amorphous InGaZnO4 of low density (5.24 g/cm³), O atom (neighbours Ga at 1.82 Å (which has 4 O), In at 2.15 Å (6 O), In at 2.18 Å (5 O)), defect-free, quenched sample 4, 1 eV broadening, energy scale calibrated to ZnO's measured peak
functional: LAK with a full core hole on r2SCAN geometries
remark: such values missed their lab check; a learned potential made the glass
E_onset (O K-edge, σ = 0.25 Mb): 531.87 eV
O K-edge XAS centroid (528–548 eV): 538.53 eV
O K-edge XAS peak position (1st of 3 peaks): 533.8 eV
O K-edge absorption peak energy (2nd of 3 peaks): 536.8 eV
energy of the 3rd of 3 absorption maxima at the oxygen K edge: 544.3 eV